Calculated properties

1. bilayer of MoSiGeN4 (N-Ge-N-Mo-N-Si-N from the bottom) on WSi2N4 midway between AbBcBbA BcCaCcB and AbBcBbA CaAbAaC stacking, sites lettered from the bottom, anions in capitals, strained to a common lattice: HSE06-D3(BJ) on r²SCAN+rVV10 geometries (remark: not checked against measurements; sensitive to the layer spacing, which this method didn't relax) energy difference from the AbBcBbA BcCaCcB stacking 22.67 meV per unit cell